Calculated properties

Ga3PAs2 (P3m1) by GGA-PBE -> volume 22.7 Å³ per atom
ordered SnSe0.5Te0.5 (Amm2, orthorhombic), under biaxial strain of -1.5% in the (001) plane by PBE+rVV10L -> volume 28.4 Å³ per atom